{"compound": "Sc3Rh2Cu", "space_group": "P4/mmm", "method": "DFT-r2SCAN", "nearest-neighbour bond length d(Sc–Rh) [Å]": 2.78, "nearest-neighbour bond length d(Sc–Cu) [Å]": 2.80}